First-principles data

r2SCAN gives Mn substituting for Si at the coincidence interface of tetragonal MoSi2(110) with β-Si3N4(0001) (substituting on the most compressed Si site, one solute atom per 0.53 nm², matched at 3:1 surface cells, rotated by 29.9°, Si3N4 strained by 3.1% and 2.8%) (remark: not checked against measurements; an idealized interface, with no sites tried inside the Si3N4) an energy of the segregated solute minus that of the solute on a substitutional site in bulk MoSi₂ of -0.68 eV.